According to r2SCAN meta-GGA, a freestanding sheet of antimony selenide has an ionization potential of 5.9 eV.

According to DFT (PBEsol), Sn substituting for B in a sheet of BN (1 in 16) (remark: doubtful) has an ionization potential of 5.3 eV.

At the DFT-LDA level, the (11-20) surface of Ge3C in R3m (3.6 Å film) shows an ionization potential of 4.9 eV.

According to HSE06 hybrid DFT, a sheet of GeCrTe3 has an ionization potential of 5.2 eV.

At the DFT (PBEsol) level, the (11-20) surface of tantalum tungsten nitride TaWN2 in P3m1 (film thickness 6.1 Å) shows an ionization potential of 4.0 eV.

According to PBEsol+D3, a sheet of SiP has an ionization potential of 5.8 eV.

According to DFT (PBEsol), the (11-20) surface of cadmium mercury sulfide CdHgS2 in R3m (film thickness 6.2 Å) has an ionization potential of 5.7 eV.

At the DFT (PBEsol) level, the (010) surface of thorium brannerite (ThTi2O6) (film thickness 3.8 Å) shows an ionization potential of 7.0 eV.

At the DFT (PBE) level, the (0001) surface of hexagonal LaCl3 in P63/m (8.6 Å film) shows an ionization potential of 7.1 eV.

According to HSE06@PBE, the wurtzite aluminum antimonide (10-10) surface in P63mc (film thickness 7.5 Å) has an ionization potential of 5.2 eV. As measured, AlSb (phase not stated) has an ionisation energy of 5.22 eV (photothreshold).

According to r2SCAN meta-GGA, the (010) surface of aluminum gallium arsenide AlGaAs2 in Cm (film thickness 7.9 Å) has an ionization potential of 5.6 eV.

According to r2SCAN meta-GGA, a V_{O} (q = 0) center in a sheet of Bi2OS2 (supercell of 20 atoms) has an ionization potential of 4.3 eV.

At the DFT (PBEsol) level, the hafnium silicate (110) surface in F-43m (film thickness 5.8 Å) shows an ionization potential of 7.7 eV.

At the HSE06@PBE level, a film, in (0001) orientation, of germanium nitride (around 8 Å in thickness) shows an ionization potential of 6.8 eV.

According to HSE06 hybrid DFT, the Cd3SSeTe (11-20) surface in P3m1 (film thickness 8.7 Å) has an ionization potential of 6.1 eV.

According to r2SCAN meta-GGA, a freestanding sheet of Janus PtSSe in P3m1 (N = 3 layers) (remark: doubtful) has an ionization potential of 5.9 eV.